SevenNet-l3i5 (machine-learned potential) predicts that Ag3 Ir1 Ni1 Ru2 (space group Cm) has a wavenumber of the lowest-lying optical phonon at the Brillouin zone centre (negative if imaginary) of 46.60 1/cm.
DFT-PBEsol gives Ca1 Pb2 Se1 Te2 (space group Immm) a wavenumber of the lowest-lying optical phonon at the Brillouin zone centre (negative if imaginary) of 39.64 1/cm.
MACE-MPA-0 (machine-learned potential) predicts that Ba2 Co1 Se6 Zn1 (space group Fm-3m) has a wavenumber of the lowest-lying optical phonon at the Brillouin zone centre (negative if imaginary) of -57.76 1/cm.
PET-OMat-S (machine-learned potential) gives Cd3 S2 Sn2 Te3 (space group R3m) a wavenumber of the lowest-lying optical phonon at the Brillouin zone centre (negative if imaginary) of -50.60 1/cm.